Calculated properties

r2SCAN predicts that the chromium vanadium oxide CrVO4 (#65) has a formation energy from the elements of -2.4 eV/atom.
r2SCAN+rVV10 predicts that the copper mercury indium iodide CuHgInI6 (#5) has a formation energy from the elements of -0.4 eV/atom.
r2SCAN+rVV10 gives Li3Ni2Mn3O8 (C2/m) a formation energy from the elements of -1.9 eV/atom.
r2SCAN gives InPF6 (#166) a formation energy from the elements of -2.6 eV/atom.
HSE06 predicts that the thallium beryllium tin telluride Tl2BeSnTe4 (#121) has a formation energy from the elements of -0.3 eV/atom.
r2SCAN predicts that LuThFe4 intermetallic (#216) has a formation energy from the elements of 0.0 eV/atom.
r2SCAN gives Li5ScIr2 intermetallic (#122) a formation energy from the elements of -0.2 eV/atom.
r2SCAN predicts that Li2BeB2O5 (C2221) has a formation energy from the elements of -2.6 eV/atom.